First-principles data

UTc2Sb (No. 225)
functional: PBE
density: 12.50 g/cm³
energy above competing phases: 91 meV/atom
cohesive energy: 5.74 eV/atom
states at Fermi level: 1.69 per eV per atom

sodium yttrium fluoride (No. 143)
functional: PET-MAD corrected by r²SCAN
heat of fusion per mass: 304 kJ/kg

HgMnTeO6 (No. 149)
functional: r²SCAN+U
largest atomic moment: 2.63 μB
magnetisation: 0.32 T
lead of parallel spins over the best other order: 1 meV per magnetic atom

lead bismuth oxyiodide (No. 129)
functional: HSE06
magnetic moment: 0.00 μB/atom